Computed values

Formula	Space group	System	experiment	Theory	Remark	Result
rhombohedral CdTl2In2As4Se	R3m, rhombohedral	-	-	MACE-MPA-0+D3(BJ) (machine-learned potential)	-	formation energy -0.1 eV per atom
CuPt-ordered In2AsSb	R3m	(11-20) surface, 8.9 Å film	-	PET-OMat-S (machine-learned potential)	-	surface energy 0.4 J/m²
orthorhombic CaHfPt2	Amm2, orthorhombic	-	-	DFT (LDA)	-	density of states within about 0.2 eV of the Fermi level 0.509 states/eV per atom; mean Fermi velocity 4.616 10⁵ m/s
monoclinic Ti2CoCu	P2_1/m, monoclinic	-	-	DFT (LDA)	-	bulk modulus 152 GPa
trigonal Sn2CGe	P3m1, trigonal	(11-20)-oriented surface, 3.9 Å film	-	SevenNet-l3i5 (machine-learned potential)	-	surface energy 0.5 J/m²
monoclinic MgZn2Cd3O6	Cm, monoclinic	-	-	DFT-PBEsol	-	mean electron effective mass 0.11 electron masses
SrHfO3	Pnma	-	formation enthalpy = -426.26 kcal/mol (298 K)	DFT (r2SCAN)	doubtful: it includes the strain energy of another functional's geometry	formation energy -3.7 eV per atom
monoclinic HfO2	-	(010)-oriented surface, 10.3 Å film	HfO2 (phase not stated): electron affinity = 2.5 eV	DFT-PBEsol	-	electron affinity 1.7 eV
Y	-	thin film exposing the (0001) face, about 11 Å thick	-	DFT-PBE	-	work function 3.3 eV
K2SiF6	-	thin film exposing the (110) face, about 12 Å thick, with Br for the outermost F	-	DFT (LDA)	-	electron affinity 2.9 eV
monoclinic Ga4AlSb5	Cm, monoclinic	Ge_Sb defect (site 3 of 5), 1 in 15	-	PET-MAD-S 1.6 (machine-learned potential)	-	substitution energy 0.5 eV
rhombohedral ScZnAlO4	R3m, rhombohedral	-	-	DFT-PBE	doubtful: it includes the strain energy of another functional's geometry	formation energy -2.5 eV per atom
trigonal Cd3Zn3S4Se2	P3m1, trigonal	neutral Va_Se defect (next to 1 Cd and 3 Zn), 36-atom cell	-	WC	-	calculated widest gap near the Fermi level 1.044 eV; calculated gap between filled and empty levels 1.044 eV
monoclinic CaCd2C3N6	C2/m, monoclinic	(010)-oriented surface, 16.0 Å film	-	PBE0@PBE	-	electron affinity 2.0 eV
TaN	P63/mmc	-	-	DFT-PBE	-	lattice constant a 2.934 Å; lattice constant c 11.71 Å
Sn	P63/mmc	(0001) surface, 22.6 Å film, hydrogen-capped	bulk Sn (α): band gap = 0.0 eV (300 K, direct)	DFT (r2SCAN)	doubtful: so small a gap may close between the k-points	calculated band gap 0.0 eV
tetragonal KO4Br	I4_1/a, tetragonal	(001)-oriented surface, 9.8 Å film	-	DFT-PBEsol	-	electron affinity 4.4 eV
Na2TaNbS6	R3	-	-	DFT-PBE	-	density 3.889 g/cm³; mean distance to the nearest neighbour 2.407 Å; lattice constant a 6.701 Å; lattice constant c 16.87 Å; mean distance from Na to its 6 nearest neighbours 2.922 Å
monoclinic MgCdZn2O4	Pm, monoclinic	Au_Zn defect (site 1 of 2), 1 in 8	-	DFT-PBE	-	lattice constant a 5.320 Å; lattice constant b 3.401 Å; lattice constant c 6.014 Å; mean distance from the doped site to its 4 nearest neighbours 2.335 Å; change in volume per atom 1.576 %
hexagonal CoAgCu2	P-6m2, hexagonal	-	-	DFT-PBEsol	-	longitudinal speed of sound in a polycrystal 4.896 km/s; transverse speed of sound in a polycrystal 2.356 km/s; elastic Debye temperature 338.7 K
WSSe	-	neutral S-on-Se antisite in a sheet, 36-atom cell	-	hybrid DFT (HSE06)	doubtful	ionization potential 5.6 eV
monoclinic InSn	C2/m, monoclinic	(010)-oriented surface, 11.5 Å film	-	DFT-PBEsol	-	work function 4.0 eV
spinel MgRh2O4	-	Cu_Mg defect, 1 in 8	-	DFT-PBE	-	lattice constant a 8.623 Å; mean distance from the doped site to its 4 nearest neighbours 2.066 Å; change in volume per atom -0.052 %
monoclinic Al7P3As4	C2, monoclinic	Ge_Al defect (site 2 of 4), 1 in 14	-	vdW-DF2	doubtful	net spin moment of the cell 0.323 μB; largest spin moment on one atom 0.052 μB